When ZnSiO3 (zinc metasilicate) (space group R3c) is calculated with RPA@r²SCAN, the energy of formation is -2.35 eV/atom. Measurements on ZnSiO3 (phase not stated) find a formation enthalpy of -1260 kJ/mol (298 K).

We ran TM on CaCe3S2Se2 (space group Cmmm) (1/1 SL) and found that its largest spin moment on one atom is 0.949 μB.

We ran PET-OMAD-S (machine-learned potential) on Mg2Ag2AsP (space group P4mm) (1 + 1 superlattice) and found that its elastic Debye temperature is 290.6 K.

When MoWPt4Co2 (space group C2/m) (2 + 2 superlattice) is calculated with EAM (force field), the volume is 14.5 Å³/atom.

When ferroelectric lithium tantalate is calculated with HSE06 (remark: doubtful), the hole mass (harmonic mean over directions) is 1.770 m_e.

When Zr2Pd4ZnGa (space group P-3m1) (1 + 1 superlattice) is calculated with SCAN (remark: doubtful: it includes the strain energy of another functional's geometry), the energy of formation is -0.80 eV/atom.

We ran HSE06 on InScSeTe (space group Pm) (1/1 SL) and found that its calculated band gap is 0.00 eV.

When a free-standing 2D crystal of CrSCl (chromium sulfide chloride) (bilayer, 180° twist, Cl on top of Cl) is calculated with TM, the net moment is 1.00 μB/atom.

When CuPtCo2O4 (space group P2/m) (1 + 1 superlattice) is calculated with r2SCAN, the volume is 10.0 Å³/atom.

We ran TPSS on a free-standing 2D crystal of At2Pb (2L, θ = 0°, At aligned over a deeper At atom) and found that its electron affinity is 3.84 eV.

We ran r²SCAN+rVV10 on Pt2S2Se6SnZr (space group Pm) (2/2 SL) (remark: doubtful: it includes the strain energy of another functional's geometry) and found that its energy of formation is -0.74 eV/atom.

When ClIO4Sb2Sn2 (space group Amm2) is calculated with PBEsol (remark: doubtful: it relaxed to a cell whose proportions differ from the given one's by over 8%), the mean electronic relative permittivity is 7.572 and the long-wavelength refractive index (mean over directions) is 2.752.